Calculated properties

| compound | case | theory | remark | result |
|---|---|---|---|---|
| bilayer of α-In2Se3 (fourfold side down) in AbBcA CbBaC stacking | atomic planes listed from the bottom, A/B/C for anions and a/b/c for cations | optB86b-vdW | not checked against measurements; rough, as the gap is nearly or fully closed; a layer's own planes slip at some shifts, so it may keep its form only by symmetry | potential step (top vacuum minus bottom vacuum) -1944.3 mV; interlayer shear frequency ω_S in the rigid-layer model 12.8 1/cm; interlayer breathing mode of rigid layers 21.8 1/cm |
| Ga2Se3/Ga2Se3 bilayer with α-In2Se3-type layers, sixfold sides facing each other and stacking sequence AbBcA BaCcB | atomic planes listed from the bottom, A/B/C for anions and a/b/c for cations | HSE06-D3(BJ) on r²SCAN+rVV10 geometries | not checked against measurements | potential step (top vacuum minus bottom vacuum) 31.5 mV |
| antiparallel bilayer of WSi2N4 on MoSi2N4 midway between AbBcBbA BaAcAaB and AbBcBbA CbBaBbC stacking | stacking written from the bottom layer up, anion sites capitalized, lattice mismatch fully accommodated by strain | HSE06-D3(BJ) on r²SCAN+rVV10 geometries | not checked against measurements | potential step (top vacuum minus bottom vacuum) 0.1 mV |
| an antiparallel bilayer of PtSe2 on GaSe midway between AbbA BaC and AbbA CbA stacking | sites lettered from the bottom, anions in capitals, strained to a common lattice | optB86b-vdW | not checked against measurements | potential step (top vacuum minus bottom vacuum) -151.3 mV |
| bilayer of WSSe (Se-W-S from the bottom) on MoSe2 in AbA AbA stacking | stacking written from the bottom layer up, anion sites capitalized, lattice mismatch fully accommodated by strain | optB86b-vdW | not checked against measurements | potential step (top vacuum minus bottom vacuum) -693.9 mV |
| bilayer of WSSe (Se-W-S from the bottom) on MoSSe (Se-Mo-S from the bottom) in AbA BaB stacking | stacking written from the bottom layer up, anion sites capitalized, lattice mismatch fully accommodated by strain | HSE06-D3(BJ) on r²SCAN+rVV10 geometries | not checked against measurements | potential step (top vacuum minus bottom vacuum) -1444.3 mV |
| 0°-aligned WS2/WS2 bilayer (bottom layer AbA, top layer BcB) | P_⊥ = 0.5 GPa, sites bottom → top, anions uppercase | optB86b-vdW | not checked against measurements | potential step (top vacuum minus bottom vacuum) -65.4 mV; interlayer shear frequency ω_S in the rigid-layer model 18.8 1/cm; interlayer breathing mode of rigid layers 32.0 1/cm; ΔE_VB at K (two highest valence bands) 74 meV; average electrostatic potential at the top-layer atoms relative to the bottom-layer atoms -64.3 mV |
| a parallel bilayer of HfS2 on GaS midway between AbbA BcA and AbbA CaB stacking | sites lettered from the bottom, anions in capitals, strained to a common lattice | optB86b-vdW | not checked against measurements | potential step (top vacuum minus bottom vacuum) -27.1 mV |
| parallel bilayer of CdI2-type CaCl2 on InSe in AbbA AbC stacking | stacking written from the bottom layer up, anion sites capitalized, lattice mismatch fully accommodated by strain | HSE06-D3(BJ) on r²SCAN+rVV10 geometries | not checked against measurements | potential step (top vacuum minus bottom vacuum) 53.1 mV |
| antiparallel bilayer of ZrS2 on H-MoTe2 midway between AbA BaC and AbA CbA stacking | stacking written from the bottom layer up, anion sites capitalized, lattice mismatch fully accommodated by strain | HSE06-D3(BJ) on r²SCAN+rVV10 geometries | not checked against measurements | potential step (top vacuum minus bottom vacuum) -136.0 mV |
| an antiparallel bilayer of CdI2-type PbCl2 on InSe in AbbA CbA stacking | sites lettered from the bottom, anions in capitals, strained to a common lattice | rev-vdW-DF2 | not checked against measurements | potential step (top vacuum minus bottom vacuum) 77.8 mV; interlayer shear frequency ω_S in the rigid-layer model 14.2 1/cm; interlayer breathing mode of rigid layers 23.3 1/cm |
| 5-layer stack of GaS in AbbA BccB AbbA BccB AbbA stacking | atomic planes listed from the bottom, A/B/C for anions and a/b/c for cations | HSE06-D3(BJ) on r²SCAN+rVV10 geometries | not checked against measurements | potential step (top vacuum minus bottom vacuum) 0.0 mV; out-of-plane 2D polarisation (positive upwards) 0.000 pC/m |
| AbA-BcB-stacked parallel H-MoTe2 bilayer | P_⊥ = 8 GPa, sites bottom → top, anions uppercase | HSE06-D3(BJ) on r²SCAN+rVV10 geometries | not checked against measurements | potential step (top vacuum minus bottom vacuum) -140.5 mV |
| a 5-layer stack of WSe2 in AbA BcB CaC AbA CaC stacking | sites lettered from the bottom, anions in capitals | HSE06-D3(BJ) on r²SCAN+rVV10 geometries | not checked against measurements | potential step (top vacuum minus bottom vacuum) -92.3 mV; out-of-plane 2D polarisation (positive upwards) -0.817 pC/m |
| parallel bilayer of boron phosphide on WS2 in AbA Bc stacking | stacking written from the bottom layer up, anion sites capitalized, lattice mismatch fully accommodated by strain | rev-vdW-DF2 | not checked against measurements | potential step (top vacuum minus bottom vacuum) 185.8 mV; interlayer shear frequency ω_S in the rigid-layer model 29.4 1/cm; interlayer breathing mode of rigid layers 57.7 1/cm |
| 180°-twisted ZrSe2 bilayer with AbC AcB stacking | P_⊥ = 1 GPa, sites bottom → top, anions uppercase | rev-vdW-DF2 | not checked against measurements | potential step (top vacuum minus bottom vacuum) 98.7 mV; interlayer shear frequency ω_S in the rigid-layer model 16.3 1/cm; interlayer breathing mode of rigid layers 39.2 1/cm; average electrostatic potential at the top-layer atoms relative to the bottom-layer atoms 82.7 mV |
| parallel-aligned InSe homobilayer with AbbA-BccB stacking order | P_⊥ = 8 GPa, sites bottom → top, anions uppercase | HSE06-D3(BJ) on r²SCAN+rVV10 geometries | not checked against measurements; rough at this method's coarser settings | potential step (top vacuum minus bottom vacuum) 6.1 mV |
| 5-layer stack of MoS2 in AbA CaC AbA BcB CbC stacking | atomic planes listed from the bottom, A/B/C for anions and a/b/c for cations | HSE06-D3(BJ) on r²SCAN+rVV10 geometries | not checked against measurements | potential step (top vacuum minus bottom vacuum) -53.0 mV; out-of-plane 2D polarisation (positive upwards) -0.469 pC/m |
| monolayer SnS2 on monolayer GaSe (parallel, AbbA BcA stacking) | stacking written from the bottom layer up, anion sites capitalized, lattice mismatch fully accommodated by strain | optB86b-vdW | not checked against measurements | potential step (top vacuum minus bottom vacuum) -154.8 mV; interlayer shear frequency ω_S in the rigid-layer model 17.0 1/cm; interlayer breathing mode of rigid layers 29.4 1/cm |
| stack of MoSe2, MoSe2 and WSe2 (bottom to top) in AbA BcB CaC stacking | stacking written from the bottom layer up, anion sites capitalized, lattice mismatch fully accommodated by strain | HSE06-D3(BJ) on r²SCAN+rVV10 geometries | not checked against measurements | potential step (top vacuum minus bottom vacuum) -65.5 mV; out-of-plane 2D polarisation (positive upwards) -0.580 pC/m |
| bilayer of H-WSTe (S-W-Te from the bottom) on WSe2 midway between AbA BcB and AbA CaC stacking | stacking written from the bottom layer up, anion sites capitalized, lattice mismatch fully accommodated by strain | optB86b-vdW | not checked against measurements | potential step (top vacuum minus bottom vacuum) 1345.8 mV |
| bilayer of H-MoSTe (S-Mo-Te from the bottom) on WSe2 in AbA AcA stacking | stacking written from the bottom layer up, anion sites capitalized, lattice mismatch fully accommodated by strain | rev-vdW-DF2 | not checked against measurements | potential step (top vacuum minus bottom vacuum) 1370.8 mV |
| a bilayer of MoSSe (Se-Mo-S from the bottom) on MoSe2 in AbA CbC stacking | sites lettered from the bottom, anions in capitals, strained to a common lattice | rev-vdW-DF2 | not checked against measurements | potential step (top vacuum minus bottom vacuum) -730.8 mV; interlayer shear frequency ω_S in the rigid-layer model 12.2 1/cm; interlayer breathing mode of rigid layers 28.1 1/cm |
| 0°-aligned MoSe2/MoSe2 bilayer (bottom layer AbA, top layer BcB) | biaxial strain ε = +1%, site order: bottom to top, uppercase = anion | optB86b-vdW | not checked against measurements | potential step (top vacuum minus bottom vacuum) -56.2 mV; interlayer shear frequency ω_S in the rigid-layer model 17.8 1/cm; interlayer breathing mode of rigid layers 29.4 1/cm; ΔE_VB at K (two highest valence bands) 61 meV; average electrostatic potential at the top-layer atoms relative to the bottom-layer atoms -53.6 mV |
| parallel bilayer of PtS2 on GaS midway between AbbA BcA and AbbA CaB stacking | stacking written from the bottom layer up, anion sites capitalized, lattice mismatch fully accommodated by strain | optB86b-vdW | not checked against measurements | potential step (top vacuum minus bottom vacuum) -143.8 mV |
| bilayer of GaSe-type Ga2SSe (Se-Ga-Ga-S from the bottom) on H-MoTe2 in AbA CaaC stacking | stacking written from the bottom layer up, anion sites capitalized, lattice mismatch fully accommodated by strain | optB86b-vdW | not checked against measurements | potential step (top vacuum minus bottom vacuum) -176.3 mV; interlayer shear frequency ω_S in the rigid-layer model 13.2 1/cm; interlayer breathing mode of rigid layers 25.0 1/cm |
| HfSe2 (top)/ZrSe2 (bottom) bilayer with antiparallel alignment and AbC BaC stacking | stacking written from the bottom layer up, anion sites capitalized, lattice mismatch fully accommodated by strain | HSE06-D3(BJ) on r²SCAN+rVV10 geometries | not checked against measurements | potential step (top vacuum minus bottom vacuum) -34.0 mV |
| bilayer of α-In2Se3-type In2S3 (fourfold side down) in AbBcA BaAcB stacking | atomic planes listed from the bottom, A/B/C for anions and a/b/c for cations | optB86b-vdW | not checked against measurements; rough, as the gap is nearly or fully closed; a layer's own planes slip at some shifts, so it may keep its form only by symmetry | potential step (top vacuum minus bottom vacuum) -2599.8 mV; interlayer shear frequency ω_S in the rigid-layer model 15.3 1/cm; interlayer breathing mode of rigid layers 26.3 1/cm |
| a parallel bilayer of SnS2 on GaS in AbbA BcA stacking | sites lettered from the bottom, anions in capitals, strained to a common lattice | rev-vdW-DF2 in Quantum ESPRESSO on VASP's geometries | not checked against measurements | potential step (top vacuum minus bottom vacuum) -67.2 mV |
| a parallel bilayer of GaS on H-MoTe2 in AbA AbbA stacking | sites lettered from the bottom, anions in capitals, strained to a common lattice | HSE06-D3(BJ) on r²SCAN+rVV10 geometries | not checked against measurements | potential step (top vacuum minus bottom vacuum) 29.1 mV |
| 5-layer stack of BN in Ab Bc Ab Bc Cb stacking | atomic planes listed from the bottom, A/B/C for anions and a/b/c for cations | HSE06-D3(BJ) on r²SCAN+rVV10 geometries | not checked against measurements | potential step (top vacuum minus bottom vacuum) 113.6 mV; out-of-plane 2D polarisation (positive upwards) 1.006 pC/m |
| antiparallel bilayer of PtSe2 on ZrS2 in AbC CbA stacking | stacking written from the bottom layer up, anion sites capitalized, lattice mismatch fully accommodated by strain | optB86b-vdW | not checked against measurements | potential step (top vacuum minus bottom vacuum) 245.3 mV |